formula; space group; case; functional; result
Cu3Au-type MnPt3; -; Li substitutional on Pt (Li_Pt), 1 in 24; HSE06 hybrid DFT; "density of states within about 0.4 eV of the Fermi energy 0.468 states/eV per atom; spin polarisation of the electronic states near the Fermi level 5.58 %; largest atomic spin magnetic moment 4.311 μB"
Ba2Sr3Ca4(100); C2/m; 8.3 Å film; vdW-DF3-opt1; density of states within about 0.2 eV of the Fermi energy 1.486 states/eV per atom